Relaxed structures from a DFT study of these cases:
- bulk monoclinic (P21/c) ZrO2; clamped to the polar phase's lattice in its (001) plane, twofold axis a along the polar phase's long axis
- bulk fcc Ir; stress-free
- a shorted capacitor of monoclinic (P21/c) ZrO2 (001) between Ir(110) electrodes; 8 cation planes thick, clamped to the polar phase's lattice, twofold axis a along the polar phase's long axis, fcc Ir strained to fit the film, abrupt single-domain model

They can include metastable forms, forms that only their symmetry keeps from distorting, and reference structures, such as a clean host or a free molecule. Many lattices were held, and may come from another functional. Learned potentials proposed many of the starting structures, and made any amorphous part.

A periodic stack of film and electrode (56 Ir, 96 O and 48 Zr atoms), relaxed in r2SCAN+rVV10 with its third lattice vector free:
200
Lattice="5.2694 0 0 0 15.1772 0 -0.5143 3.7958 31.9262" pbc="T T T"
Zr 2.911 2.458 0.008
Zr 2.822 12.526 0.043
Zr 2.775 7.449 0.085
O 1.687 14.14 0.43
O 1.623 9.023 0.546
O 1.576 3.912 0.604
O 3.933 10.901 0.93
O 3.926 0.846 0.966
O 3.929 5.926 1.06
O 1.249 11.384 1.426
O 1.23 1.229 1.497
O 1.256 6.353 1.458
O 3.697 3.233 1.887
O 3.612 13.286 1.943
O 3.557 8.235 2.021
Zr 2.425 4.834 2.388
Zr 2.409 9.911 2.384
Zr 2.411 14.953 2.356
Zr 5.062 12.11 2.732
Zr 5.078 1.995 2.758
Zr 5.032 7.07 2.776
O 0.919 8.728 3.121
O 0.95 13.758 3.102
O 1.001 3.62 3.179
O 3.944 0.445 3.703
O 3.942 5.49 3.747
O 3.943 10.564 3.712
O 1.384 5.974 4.037
O 1.388 11.04 4.032
O 1.388 0.9 4.055
O 4.363 2.759 4.675
O 4.397 7.796 4.711
O 4.383 12.865 4.668
Zr 0.254 4.44 5.023
Zr 0.25 9.506 5.013
Zr 0.248 14.555 5.005
Zr 2.873 1.575 5.41
Zr 2.869 6.632 5.418
Zr 2.877 11.701 5.402
O 1.777 8.347 5.715
O 1.763 13.396 5.722
O 1.753 3.265 5.754
O 4.005 5.084 6.406
O 4.004 10.15 6.387
O 4.007 15.205 6.384
O 1.284 10.647 6.649
O 1.287 5.585 6.652
O 1.285 15.696 6.66
O 3.524 12.445 7.339
O 3.52 2.316 7.357
O 3.504 7.375 7.358
Zr 2.422 4.035 7.649
Zr 2.42 9.1 7.64
Zr 2.422 14.157 7.642
Zr 5.063 1.169 8.047
Zr 5.058 6.231 8.044
Zr 5.059 11.291 8.041
O 0.876 2.888 8.344
O 0.867 7.959 8.322
O 0.883 13.006 8.339
O 3.924 4.679 9.043
O 3.921 9.745 9.03
O 3.924 14.798 9.034
O 1.375 5.187 9.274
O 1.376 10.245 9.281
O 1.379 15.299 9.285
O 4.434 1.907 9.994
O 4.425 6.977 9.973
O 4.417 12.038 9.976
Zr 0.242 3.634 10.272
Zr 0.238 8.697 10.269
Zr 0.241 13.752 10.274
Zr 2.877 5.831 10.667
Zr 2.877 10.887 10.673
Zr 2.878 15.943 10.676
O 1.798 2.493 10.957
O 1.782 7.552 10.957
O 1.777 12.601 10.975
O 4.015 4.282 11.665
O 4.017 9.349 11.655
O 4.017 14.398 11.667
O 1.296 4.783 11.91
O 1.295 9.84 11.93
O 1.297 14.895 11.927
O 3.523 1.52 12.602
O 3.546 6.602 12.562
O 3.536 11.649 12.593
Zr 2.433 3.236 12.898
Zr 2.429 8.293 12.905
Zr 2.424 13.344 12.913
Zr 5.048 5.428 13.293
Zr 5.054 10.492 13.308
Zr 5.051 15.541 13.302
O 0.902 2.075 13.603
O 0.935 7.113 13.639
O 0.915 12.183 13.646
O 3.916 3.896 14.28
O 3.912 8.971 14.259
O 3.912 14.008 14.283
O 1.358 4.381 14.568
O 1.356 9.427 14.61
O 1.356 14.484 14.602
O 4.3 6.25 15.137
O 4.349 11.291 15.212
O 4.382 16.319 15.195
Zr 0.265 2.803 15.539
Zr 0.219 7.878 15.555
Zr 0.233 12.941 15.582
Zr 2.871 5.039 15.927
Zr 2.887 15.14 15.931
Zr 2.886 10.098 15.957
O 1.743 16.819 16.292
O 1.605 6.644 16.424
O 1.684 11.766 16.37
O 4.065 8.646 16.817
O 4.041 3.521 16.859
O 4.046 13.666 16.888
O 1.368 3.951 17.255
O 1.368 9.031 17.347
O 1.361 14.153 17.383
O 3.721 5.965 17.711
O 3.672 16.029 17.77
O 3.605 10.913 17.884
Zr 2.522 2.428 18.231
Zr 2.385 7.42 18.304
Zr 2.469 12.528 18.269
Zr -0.195 4.718 18.438
Zr -0.11 9.799 18.572
Zr -0.18 14.91 18.581
O 0.861 16.702 18.939
O 0.879 11.574 19.121
O 1.163 6.062 19.2
O 3.992 8.239 19.199
O 3.609 3.693 19.406
O 3.845 13.539 19.391
Ir 1.069 4.978 21.008
Ir 1.098 8.769 21.025
Ir 1.065 12.54 21.003
Ir 1.056 16.285 20.983
Ir 3.687 4.924 21.064
Ir 3.709 8.789 21.086
Ir 3.704 12.512 21.108
Ir 3.683 16.308 21.087
Ir -0.248 3.036 22.312
Ir 2.376 3.046 22.329
Ir 2.389 6.842 22.336
Ir -0.235 6.869 22.301
Ir 2.37 10.62 22.342
Ir 2.389 14.437 22.329
Ir -0.234 10.641 22.363
Ir -0.251 14.421 22.353
Ir 1.069 4.96 23.694
Ir 3.714 4.958 23.719
Ir 3.707 8.743 23.719
Ir 1.07 12.542 23.729
Ir 3.695 12.528 23.746
Ir 1.068 16.341 23.67
Ir 1.066 8.735 23.794
Ir 3.706 16.331 23.785
Ir -0.242 3.057 25.109
Ir 2.384 3.057 25.108
Ir -0.249 6.845 25.12
Ir 2.386 6.844 25.12
Ir -0.255 10.631 25.131
Ir 2.389 10.63 25.132
Ir -0.248 14.433 25.119
Ir 2.386 14.433 25.119
Ir 3.707 4.953 26.445
Ir 1.066 4.945 26.521
Ir 1.059 8.73 26.521
Ir 3.704 8.729 26.546
Ir 1.067 12.534 26.453
Ir 1.078 16.337 26.493
Ir 3.703 16.322 26.51
Ir 3.705 12.523 26.57
Ir -0.261 6.818 27.939
Ir 2.384 6.845 27.904
Ir 2.397 10.641 27.913
Ir -0.248 10.652 27.93
Ir -0.245 14.443 27.885
Ir 2.384 14.428 27.909
Ir -0.263 18.223 27.876
Ir 2.403 18.245 27.897
Ir 1.068 16.351 29.132
Ir 1.064 4.898 29.154
Ir 3.675 4.917 29.216
Ir 3.704 8.709 29.233
Ir 1.087 8.762 29.176
Ir 1.091 12.558 29.152
Ir 3.707 16.324 29.235
Ir 3.718 12.582 29.257
O 1.167 9.985 30.837
O 0.924 15.321 30.848
O 0.785 5.439 31.044
O 3.614 7.617 31.037
O 3.894 17.282 31.119
O 3.916 12.152 31.297
Zr -0.38 3.876 31.667
Zr -0.308 13.939 31.662
Zr -0.293 8.953 31.804
